r2SCAN+rVV10 gives trigonal Mg1 Sn1 Te2 (space group P3m1, No. 156) a compression modulus of 36 GPa.

r²SCAN gives Sc6CS2 (space group P21/c) a net magnetic moment μ of 0.08 Bohr magnetons per atom.

r²SCAN gives Zr2TiPtN (space group P4/mmm) an interband ε2 at 3 eV of 11 and an interband ε2 at 5 eV of 9.2.

r2SCAN+rVV10 predicts that monoclinic Pt1 Rh2 Se6 Tl2 (space group C2/m, No. 12) has a mean atomic volume of 24.0 Å³/atom.

r2SCAN+rVV10 predicts that rhombohedral As2 Sb3 (space group R-3m, No. 166) has a N(EF) of 0.45 per eV per atom.

r2SCAN with spin–orbit coupling gives orthorhombic Br1 Cl2 Tl3 (space group Immm, No. 71) a spin-orbit-induced spin splitting in the valence band of 0.00 meV, a valence-band spin-splitting constant of 0.00 eV Å, a magnitude of the conduction-band spin splitting of 0.00 meV and a conduction band spin splitting parameter αc of 0.00 eV Å.

r2SCAN+U predicts that monoclinic Ni1 O16 P4 V3 (space group Pm, No. 6) has a magnetization of 0.30 T.

r²SCAN gives monoclinic Ba3 Mg7 Pt4 (space group C2/m, No. 12) an unscreened free-electron (Drude) plasma energy of 3.12 eV, a minimum principal-axis bare plasma energy ħω_p,min of 2.66 eV, a lowest plasmon frequency of 7.87 eV, a plasmonic quality factor −ε1/ε2 at 633 nm of 0.53, a percentage of solar radiation absorbed by an opaque slab of 37 % and a VLT (10 nm film) of 34 %.

r²SCAN gives tetragonal F8 K1 Np1 Tl2 (space group I-4m2, No. 119) a net magnetic moment μ of 0.17 Bohr magnetons per atom.

r2SCAN+rVV10 gives monoclinic Cl8 Na2 Pu1 Sn1 (space group P2/m, No. 10) an energy above the convex hull of 94 meV/atom, a cohesive energy (E_coh) of 3.54 eV atom⁻¹, a density ρ of 3.49 g cm⁻³ and a SOC-corrected formation energy of -1.879 eV atom⁻¹.

r²SCAN predicts that InZr4N2S (space group P-6m2) has a modulus of elasticity in shear of 85.7 GPa, an E of 217 GPa, a Poisson coefficient of 0.27, a density ρ of 6.89 g cm⁻³, an inverse volume compressibility of 156 GPa and a Ranganathan–Ostoja-Starzewski anisotropy index of 0.14.

r2SCAN+rVV10 gives orthorhombic Ba2 Bi4 Cd3 (space group Cmce, No. 64) a worst-axis ρ0λ of 121 ×10⁻¹⁶ Ω m².

r²SCAN predicts that cubic F8 Hg3 Na1 (space group Pm-3m, No. 221) has a total spin moment M_spin with spin–orbit coupling (SOC) of 0.45 μB per formula unit.

r²SCAN predicts that triclinic Ba1 Be1 O7 P2 (space group P-1, No. 2) has an energy above the convex hull of 1 meV/atom, a cohesive energy (E_coh) of 5.80 eV atom⁻¹ and a density ρ of 3.88 g cm⁻³.

r2SCAN+U+rVV10 predicts that triclinic Cu1 F2 I2 Tl2 (space group P-1, No. 2) has an average volume of thallium atoms by Bader partitioning of 28.7 Å³, an average volume of copper atoms by Bader partitioning of 12.0 Å³, an average volume of iodine atoms by Bader partitioning of 41.3 Å³ and an average volume of fluorine atoms by Bader partitioning of 13.9 Å³.

r²SCAN gives tetragonal Mn1 Ni1 V6 (space group P4/mmm, No. 123) a site-resolved magnetic moment (Mn) of 1.72 Bohr magnetons and a site-resolved magnetic moment (Ni) of -0.23 Bohr magnetons.